Simulation summary

When GdCrB4 in Pbam is calculated with PBE+U, the energy of formation is -0.6 eV per atom.
We ran DFT-PBEsol on tetragonal CeNi2B2C in I4/mmm, #139 and found that its energy of formation is -0.5 eV per atom.
When hexagonal TaW3C2 in P6_3/mmc, #194 is calculated with BLYP (remark: doubtful: it includes the strain energy of another functional's geometry), the energy of formation is 0.2 eV per atom.
When tetragonal MgCuBiBr in P4/mmm, #123 is calculated with DFT (LDA), the energy of formation is -0.2 eV per atom.